* trigonal ZnBi2 (space group P-3m1): PBEsol lowest optical phonon at the zone centre (negative if imaginary) -25.15 cm⁻¹
* tetragonal WAlCu (space group I4mm): PET-OMat-S (machine-learned potential) lowest optical phonon at the zone centre (negative if imaginary) 127.7 cm⁻¹
* rhombohedral Mg2Zn3S4Te (space group R3m): PET-OMAD-S (machine-learned potential) lowest optical phonon at the zone centre (negative if imaginary) 29.52 cm⁻¹
* tetragonal CaSb2O4 (space group I4/mmm): SevenNet-0 (machine-learned potential) lowest optical phonon at the zone centre (negative if imaginary) -222.9 cm⁻¹
* tetragonal Pb3V2O7 (space group I4/mmm): PET-OMat-S (machine-learned potential) lowest optical phonon at the zone centre (negative if imaginary) -51.88 cm⁻¹
* tetragonal NbRuCu (space group I4mm): PBEsol lowest optical phonon at the zone centre (negative if imaginary) 169.4 cm⁻¹
* orthorhombic Fe7Pd (space group Pmmm): PBEsol lowest optical phonon at the zone centre (negative if imaginary) 87.17 cm⁻¹
* YTaPb (space group P4/nmm): HSE06 lowest optical phonon at the zone centre (negative if imaginary) 62.06 cm⁻¹
* α-tetrathiafulvalene (C6H4S4) (space group P21/c), at 8 GPa: rVV10 lowest optical phonon at the zone centre (negative if imaginary) 64.67 cm⁻¹
* Ti5Al2C2N (space group R-3m): PET-OMat-S (machine-learned potential) lowest optical phonon at the zone centre (negative if imaginary) 84.89 cm⁻¹
* tetragonal FeIr4Cd3 (space group P4/mmm): HSE06 lowest optical phonon at the zone centre (negative if imaginary) 34.26 cm⁻¹
* orthorhombic Rh2Pt7 (space group Fmmm): PBEsol lowest optical phonon at the zone centre (negative if imaginary) 104.7 cm⁻¹
* orthorhombic Mn5Ni (space group Pmmm): MEAM (force field) lowest optical phonon at the zone centre (negative if imaginary) -84.50 cm⁻¹
* orthorhombic Cd3Zn2Se2Te3 (space group Imm2): Stillinger-Weber (force field) lowest optical phonon at the zone centre (negative if imaginary) 42.36 cm⁻¹
* rhombohedral Cd6BeS3Te4 (space group R3m): PET-MAD-S 1.6 (machine-learned potential) lowest optical phonon at the zone centre (negative if imaginary) 18.02 cm⁻¹
* Mn3Fe2Pt (space group P3m1): PBEsol (remark: not the ground state; doubtful) lowest optical phonon at the zone centre (negative if imaginary) 70.70 cm⁻¹
* orthorhombic Ta5V3N8 (space group Amm2): PBEsol lowest optical phonon at the zone centre (negative if imaginary) 142.6 cm⁻¹
* HgInGa4Se8 (space group P-42m): PBEsol lowest optical phonon at the zone centre (negative if imaginary) 32.08 cm⁻¹
* cubic Y3SiN (space group Pm-3m): r2SCAN lowest optical phonon at the zone centre (negative if imaginary) 139.8 cm⁻¹
* orthorhombic CO2 (space group Pnma), at 1 GPa: LDA lowest optical phonon at the zone centre (negative if imaginary) 89.55 cm⁻¹
* rhombohedral Al2V3Mo2 (space group R-3m): MACE-MPA-0 (machine-learned potential) lowest optical phonon at the zone centre (negative if imaginary) 104.6 cm⁻¹
* tetragonal W2Ta3Ni (space group P4/mmm): PBEsol lowest optical phonon at the zone centre (negative if imaginary) 69.13 cm⁻¹
* tetragonal VCoGe2 (space group P4/nmm): SevenNet-0 (machine-learned potential) (remark: doubtful: it relaxed to a cell whose proportions differ from the given one's by over 8%) lowest optical phonon at the zone centre (negative if imaginary) 73.43 cm⁻¹
* rhombohedral ZnSb2Te (space group R3m): PBEsol+D3 lowest optical phonon at the zone centre (negative if imaginary) 37.26 cm⁻¹
* YTaO4 (space group P-4m2), at 10 GPa: r2SCAN lowest optical phonon at the zone centre (negative if imaginary) -150.1 cm⁻¹
* trigonal Ta2Nb2CN (space group P3m1): PET-OMAD-S (machine-learned potential) lowest optical phonon at the zone centre (negative if imaginary) 52.46 cm⁻¹
* orthorhombic La3FeAl2O9 (space group Cmmm): PET-OMat-S (machine-learned potential) lowest optical phonon at the zone centre (negative if imaginary) 73.94 cm⁻¹
* tetragonal Ta8Mo (space group I4/mmm): SevenNet-l3i5 (machine-learned potential) lowest optical phonon at the zone centre (negative if imaginary) 67.68 cm⁻¹
* CaYPTe (space group R3m): SevenNet-0 (machine-learned potential) lowest optical phonon at the zone centre (negative if imaginary) 98.98 cm⁻¹
* tetragonal NbRu4Al3 (space group P4/mmm): HSE06 lowest optical phonon at the zone centre (negative if imaginary) 154.9 cm⁻¹
* Sc2Zr2O7 (space group Fd-3m): SevenNet-l3i5 (machine-learned potential) lowest optical phonon at the zone centre (negative if imaginary) -170.1 cm⁻¹
* orthorhombic MnZn3Te2Se2 (space group Cmm2): r2SCAN (remark: not the ground state) lowest optical phonon at the zone centre (negative if imaginary) 57.34 cm⁻¹